Computed values

Compound; System; Functional; Remark; Result
BAs (F-43m) with 6.25% of the B atoms replaced by Sn (2.3×10²¹ cm⁻³); without spin-orbit coupling, periodic arrangement of neutral dopant atoms, undoped bulk r2SCAN cell dimensions; TASK on r2SCAN geometries; not checked against measurements; "Fermi level above the conduction band edge (undoped host with as many electrons in rigid bands) 0.464 eV; density of states at the Fermi level (undoped host with as many electrons in rigid bands) 8.9e+21 per eV per cm³"
cubic SrTiO3 (Pm-3m) with La at 6.25% of the Sr positions and a dopant density of 1.0 × 10²¹ /cm³; without spin-orbit coupling, periodic arrangement of neutral dopant atoms, undoped bulk r2SCAN cell dimensions; HSE06 on r2SCAN geometries; "not checked against measurements; forms that distort the whole host were lower"; "Fermi level above the conduction band edge (undoped host with as many electrons in rigid bands) 0.167 eV; density of states at the Fermi level (undoped host with as many electrons in rigid bands) 1.1e+22 per eV per cm³"
InAlP2:S (space group P-4m2) with S substituting 3.12% of P, [S_P] = 6.8×10²⁰ cm⁻³; atomically ordered alloy, neutral dopants on a regular lattice, r2SCAN cell of the dopant-free crystal, SOC off; LAK on r2SCAN geometries; "not checked against measurements; the sampled k-points may miss some valleys"; Fermi level above the conduction band edge 0.230 eV
monoclinic Ga2O3 (β phase, C2/m) with a substitutional Ta density of 9.5×10²⁰/cm³ (2.5% of the Ga lattice sites); ordered array of neutral impurities, 6 nearest-neighbor O, pure host's r2SCAN lattice, local symmetry Cs, spin-orbit coupling neglected; r2SCAN; not checked against measurements; Fermi level above the conduction band edge 1.050 eV
Te-doped GaAlAs2 (P-4m2, 3.12% of As sites substituted, 6.8×10²⁰ cm⁻³); atomically ordered alloy, neutral dopants on a regular lattice, r2SCAN cell of the dopant-free crystal, SOC off; TASK on r2SCAN geometries; "not checked against measurements; the sampled k-points may miss some valleys"; Fermi level above the conduction band edge (undoped host with as many electrons in jellium) 0.459 eV
Re-substituted In2O3 (Ia-3, 3.12% of In atoms replaced, dopant density 9.5×10²⁰ cm⁻³); ordered array of neutral impurities, 6 nearest-neighbor O, pure host's r2SCAN lattice, local symmetry -3, spin-orbit coupling neglected; TASK on r2SCAN geometries; not checked against measurements; Fermi level above the conduction band edge 1.085 eV
wurtzite CdSe (P6₃mc) containing 1.1×10²¹ cm⁻³ of I on the Se site (6.25% substitution); ordered neutral dopants, r2SCAN+rVV10 lattice parameters of the pristine host, spin-orbit coupling neglected; HSE06 on r2SCAN geometries; not checked against measurements; "Fermi level above the conduction band edge (undoped host with as many electrons in rigid bands) 1.535 eV; density of states at the Fermi level (undoped host with as many electrons in rigid bands) 2e+21 per eV per cm³"
H_O-doped MgZnO2 (Pmc21) at 3.12% site fraction, 1.3×10²¹ H/cm³; ordered alloy, periodic array of neutral dopants, site beside 2 Mg and 2 Zn, at the undoped r2SCAN lattice, site symmetry m, no spin-orbit coupling; TASK on r2SCAN geometries; "not checked against measurements; another form is close in energy, and other methods may prefer it"; "Fermi level above the conduction band edge (undoped host with as many electrons in rigid bands) 1.021 eV; density of states at the Fermi level (undoped host with as many electrons in rigid bands) 2.3e+21 per eV per cm³"
hydrogen-doped anatase TiO2 (I41/amd), 1.56% O-site substitution, 9.1×10²⁰ cm⁻³; without spin-orbit coupling, periodic arrangement of neutral dopant atoms, undoped bulk r2SCAN cell dimensions; TASK on r2SCAN geometries; not checked against measurements; Fermi level above the conduction band edge 0.289 eV
MgZnO2:Si (Pmc2₁, No. 26) with Si substituting for 3.12% of the Mg (6.6×10²⁰ cm⁻³); atomically ordered alloy, neutral dopants on a regular lattice, r2SCAN cell of the dopant-free crystal, SOC off; r2SCAN; not checked against measurements; "Fermi level above the conduction band edge (undoped host with as many electrons in rigid bands) 1.096 eV; density of states at the Fermi level (undoped host with as many electrons in rigid bands) 2.3e+21 per eV per cm³"
boron-doped P6₃mc ZnO with 1.39% substitution on the zinc sublattice (5.9×10²⁰ dopant atoms/cm³); without spin-orbit coupling, periodic arrangement of neutral dopant atoms, undoped bulk r2SCAN cell dimensions; r2SCAN; not checked against measurements; "Fermi level above the conduction band edge (undoped host with as many electrons in rigid bands) 0.869 eV; density of states at the Fermi level (undoped host with as many electrons in rigid bands) 1.4e+21 per eV per cm³"
fluorine-doped anatase TiO2 (I41/amd), 3.12% O-site substitution, 1.8×10²¹ cm⁻³; without spin-orbit coupling, periodic arrangement of neutral dopant atoms, undoped bulk r2SCAN cell dimensions; LAK on r2SCAN geometries; not checked against measurements; Fermi level above the conduction band edge (undoped host with as many electrons in jellium) 0.438 eV